First-principles data

When Mn2TaTe6 (C2/m) is calculated with r²SCAN+rVV10, the electron occupation of the 5p subshell per tellurium atom is 4.4 and the centre of gravity of the occupied Te 5p states with respect to the Fermi energy is -3.00 eV.